crystal & space group & case & functional & result \\
\hline
V2Bi4O11 & P-1 & - & hybrid DFT (HSE06) & calculated energy band gap 3.30 eV \\
Ta2La2O7F2 & C2/m & - & DFT (r2SCAN) & atomization energy per atom with SOC 7.07 eV per atom \\
HfSrF6 & P21/c & - & DFT (r2SCAN) & calculated rate of change of the minimum vertical gap with the natural logarithm of volume -3.21 eV; inverse volume compressibility 50.0 GPa \\
C6H12N10O3 & P-1 & - & hybrid DFT (HSE06) & calculated energy band gap 5.41 eV \\
IrCoV6 & Pm-3 & 193Ir Mössbauer spectrum & DFT (r2SCAN) & Ir isomer shift relative to Ir metal 2.60 mm/s \\
C29H29NO8S2 & P1 & - & hybrid DFT (HSE06) & calculated energy band gap 4.89 eV \\
PaP2 (protactinium diphosphide) & P4/nmm & - & DFT (r2SCAN) & Pa 6d electron count per atom (filled states) 3.0; Pa 5f electron count per atom (filled states) 1.7; occupied Pa 5f band center relative to the Fermi level -1.71 eV; P 3p electron count per atom (filled states) 3.3; occupied P 3p band center relative to the Fermi level -3.10 eV \\
Sr5Pd2Zn5 & C2/m & - & DFT (r2SCAN) & imaginary dielectric function ε_2 (interband only) at 3 eV 5.5; imaginary dielectric function ε_2 (interband only) at 5 eV 2.9 \\